First-principles data

reaction HI* → H* + I* on Ru(0001) precovered with 2.9 tmm per nm², 1.02 nm² cell, tmm: trimethylenemethane by harmonic transition-state theory on optB88-vdW//rev-vdW-DF2 (remark: the same calculation in rev-vdW-DF2 missed its lab check on clean surfaces' barriers; any barrier to entering the layer is left out) → base-10 logarithm of the reaction probability per incident gas molecule at 300 °C, if not blocked by the layer -3.2
reaction MoH2Cp2* → MoH2(cyclo[CCHCHCHCH])(Cp)* + H* on Mo(321) precovered with 10.8 NH per nm², slab area 1.67 × 10⁻¹⁴ cm² per cell by harmonic transition-state theory on optB88-vdW//rev-vdW-DF2 (remark: the same calculation in rev-vdW-DF2 missed its lab check on clean surfaces' barriers; may be too fast, as any rise to the separated fragments isn't counted) → base-10 logarithm of the reaction probability per incident gas molecule at 300 °C, if not blocked by the layer -9.3
the reaction CH3CH2I* → CH2CH2I* + H* on Rh(111) precovered with 3.0 CH2CHCH2 per nm², 1.01 nm² cell by harmonic transition-state theory on rev-vdW-DF2 (remark: this method missed its lab check on clean surfaces' barriers; any barrier to entering the layer is left out) → base-10 logarithm of the reaction probability per incident gas molecule at 300 °C, if not blocked by the layer -3.9
reaction Ir(MeCp)(cod)* → Ir(cyclo[CCH2CH2CHCHCH2CH2CH])(MeCp)* + H* on Ir(111) precovered with 7.4 O per nm², 1.61 nm² cell, cod: 1,5-cyclooctadiene by harmonic transition-state theory on optB88-vdW//rev-vdW-DF2 (remark: the same calculation in rev-vdW-DF2 missed its lab check on clean surfaces' barriers; any barrier to entering the layer is left out; may be too fast, as any rise to the separated fragments isn't counted) → base-10 logarithm of the reaction probability per incident gas molecule at 300 °C, if not blocked by the layer -3.2